First-principles data

At the rev-vdW-DF2 level, atomic H adsorbed on Rh(111) precovered with 10.2 H per nm² (1.57 nm² cell) shows a d_min(H–Rh), adsorbate H to surface Rh of 1.83 Å.